We ran PBE+D3(BJ) on a two-dimensional structure of As1 Sb1 Se2 Te1 and found that its EA is 4.80 eV. We ran PBE on a sheet of Si3C5 (-1.6% biaxial strain in its plane) (remark: doubtful) and found that its EA is 4.27 eV. We ran PBEsol on a sheet of Cd2SSe (remark: doubtful) and found that its EA is 4.74 eV. When a two-dimensional structure of S4 Sn1 Zr1 (+0.75% uniaxial strain in its plane, at right angles to a shortest lattice vector) is calculated with PBEsol, the EA is 6.30 eV. When a two-dimensional structure of Hf1 S2 (on the lattice of PtS2) is calculated with PBE, the EA is 5.19 eV. We ran PBEsol on a two-dimensional structure of Ga1 Te1 (+1% biaxial strain in its plane) and found that its EA is 3.86 eV. We ran HSE06 on a two-dimensional structure of ordered SnS1.5Se0.5 (+1.5% uniaxial strain along a shortest lattice vector) and found that its EA is 5.10 eV. We ran vdW-DF-cx on a two-dimensional structure of Bi1 Sb1 Te3 (+1% biaxial strain in its plane) (remark: doubtful) and found that its EA is 4.48 eV. When a sheet of GeBiSbS4 is calculated with LDA (remark: doubtful), the EA is 5.03 eV. When a sheet of GeS2 (+1.5% uniaxial strain in its plane, at right angles to a shortest lattice vector) is calculated with r2SCAN, the EA is 4.21 eV. When a two-dimensional structure of Ge1 Sb2 Se2 Te2 is calculated with r2SCAN+rVV10 (remark: doubtful), the EA is 5.33 eV. We ran PBE on a sheet of Ba2SnGeTe4 (remark: doubtful) and found that its EA is 3.08 eV. We ran r2SCAN+rVV10 on a sheet of Ti4N4Cl3Br (remark: doubtful) and found that its EA is 5.90 eV. When a two-dimensional structure of Se1 Sn1 (-2% biaxial strain in its plane) is calculated with revPBE (remark: doubtful: the cell's symmetry or starting geometry may have kept it from a lower structure), the EA is 3.54 eV. When a two-dimensional structure of ordered Sn0.5Ge0.5O is calculated with HSEsol, the EA is 2.32 eV. We ran rev-vdW-DF2 on a two-dimensional structure of ordered SnS0.5Se0.5 (+2.4% uniaxial strain along a shortest lattice vector, other dimensions held) (remark: doubtful) and found that its EA is 3.63 eV. We ran PBE on a two-dimensional structure of S3 Y2 and found that its EA is 4.55 eV. When a two-dimensional structure of Pb1 S2 Se2 Sn3 (+3% biaxial strain in its plane) is calculated with PBEsol (remark: doubtful), the EA is 3.30 eV. We ran HSE06@PBE on a two-dimensional structure of Ge1 I2 La1 Y1 (+0.75% biaxial strain in its plane) (remark: doubtful) and found that its EA is 4.20 eV. When a two-dimensional structure of Pt3 S1 Se4 Te1 (+1.6% uniaxial strain along a shortest lattice vector) is calculated with PBEsol (remark: doubtful), the EA is 4.59 eV. When a two-dimensional structure of In1 S1 (+3% uniaxial strain along a shortest lattice vector) is calculated with HSE06@PBE, the EA is 4.29 eV. We ran PBE on a two-dimensional structure of Cl2 Pb1 (on the lattice of PbBr2) and found that its EA is 4.31 eV. We ran PBEsol on a two-dimensional structure of ordered PbSnI3.5Br0.5 (remark: doubtful) and found that its EA is 3.92 eV. When a two-dimensional structure of Mo1 Se2 is calculated with MS2, the EA is 3.89 eV. We ran r2SCAN on a two-dimensional structure of Ge1 Te3 W1 (on the lattice of GeCrTe3) and found that its EA is 4.32 eV. We ran PBE on a two-dimensional structure of ordered In0.5Ga0.5Se (remark: doubtful) and found that its EA is 4.11 eV. When a sheet of ScSnSbS4 is calculated with r2SCAN (remark: doubtful), the EA is 4.20 eV. When a sheet of Hf4TiSe10 (+2% biaxial strain in its plane) is calculated with r2SCAN, the EA is 5.38 eV. When a two-dimensional structure of Cl2 Co1 (+2% uniaxial strain in its plane, at right angles to a shortest lattice vector, other dimensions held) is calculated with PBE+U, the EA is 4.83 eV. When a two-dimensional structure of ordered Ge0.5Sn0.5SSe (+2.4% biaxial strain in its plane) is calculated with PBE+D3(BJ), the EA is 5.68 eV. When a two-dimensional structure of ordered In0.75Ga0.25Se0.75S0.25 (-2.4% biaxial strain in its plane) is calculated with HSE06@PBE (remark: doubtful), the EA is 3.81 eV. When a two-dimensional structure of ordered In0.75Ga0.25Se (+4% biaxial strain in its plane) is calculated with revPBE+D3 (remark: doubtful), the EA is 4.34 eV.